Simulation summary

cubic KZnF₃(100)/trigonal La₂O₃(0001) | r2SCAN+rVV10 | work of separation: 0.997 J/m2 | closest atomic contact across the interface: 1.87 Å | interface dipole: -0.0857 eV
tetragonal InGaSb₂(001) [zincblende (100)]/tetragonal BaTiO₃(100) | r2SCAN+rVV10 with HSE06 band edges | valence band discontinuity ΔE_v (positive if higher in InGaSb₂): 3.55 eV | conduction band discontinuity ΔE_c (positive if higher in InGaSb₂): 0.376 eV
cubic Au(111)/tetragonal SrMoO₄(112) | r2SCAN+rVV10 | closest atomic contact across the interface: 2.27 Å | interface dipole: 0.433 eV
hexagonal TaGe₂(0001)/rhombohedral BaSnF₆(112̄0) | r2SCAN+rVV10 | closest atomic contact across the interface: 1.94 Å | interface dipole: -0.655 eV